{"compound": "3C-SiC, doped with 10^17 cm⁻³ Al, grown at 1900 °C with anion share 1", "method": "VASP (PBEsol)", "log10 of the holes per cm³": 16.98, "log10 of the compensating charge per cm³": 14.93, "supersaturation [eV]": -1.70}